Calculated properties

Mg2Sc2Au3Zn in P-4m2, In substituting for Mg, 1 in 8 by r2SCAN+SOC (remark: doubtful: it includes the strain energy of another functional's geometry) -> substitution energy 0.2 eV